Calculated properties

one Ag atom on free-standing pristine monolayer h-BN, at 4% biaxial tension was studied in rev-vdW-DF2 on r2SCAN+rVV10 geometries (remark: not checked against measurements), where its ΔE‡ for passage through the sheet, relative to the landing site equals 7.69 eV.

individual Mn atom on a free-standing 1H-WSe2 membrane with a defect cut from its upper face by removing one W and three Se atoms bonded to it was studied in RPBE on r2SCAN+rVV10 geometries (remark: not checked against measurements; leaving the opening costs more), where its penetration barrier from above, relative to the landing site equals 0.12 eV and its through-layer migration barrier for an atom landing on the lower face, relative to its landing site equals 0.04 eV.

Within HSE06+rVV10 on r2SCAN+rVV10 geometries, one Li atom on suspended single-layer 1H-MoSe2 with two vertically aligned Se vacancies, one per face (remark: not checked against measurements) is found to have a ΔE‡ for passage through the sheet, relative to the landing site of 3.49 eV.

single Pd adatom on suspended monolayer 1H (trigonal prismatic) MoS2 with one Mo site occupied by Re was studied in HSE06+rVV10 on r2SCAN+rVV10 geometries (remark: not checked against measurements), where its ΔE‡ for passage through the sheet, relative to the landing site equals 4.51 eV.

single K atom on free-standing monolayer 1H-MoS2 with a V_MoS6 vacancy complex (one Mo and its six S neighbours missing) was studied in rev-vdW-DF2 on r2SCAN+rVV10 geometries (remark: not checked against measurements; the empty opening is metastable), where its ΔE‡ for passage through the sheet, relative to the landing site equals 1.38 eV.

Within r2SCAN+rVV10, one W atom on free-standing graphene with a six-atom hole (one ring) whose 6 rim atoms each carry one H (remark: not checked against measurements; a trap on the path costs more to leave) is found to have a ΔE‡ for passage through the sheet, relative to the landing site of 0.65 eV.

single copper adatom on a suspended hexagonal SiO2 bilayer without defects was studied in r2SCAN+rVV10 (remark: not checked against measurements; a trap on the path costs more to leave), where its ΔE‡ for passage through the sheet, relative to the landing site equals 0.13 eV.

single Au atom on free-standing ML h-BN with an B-rich 5-7 tilt grain boundary (B-B bonds, misorientation 21.8°) was studied in RPBE on r2SCAN+rVV10 geometries (remark: not checked against measurements; from below, a trap on the path costs more to leave), where its penetration barrier from above, relative to the landing site equals 4.56 eV and its through-layer migration barrier for an atom landing on the lower face, relative to its landing site equals 3.75 eV.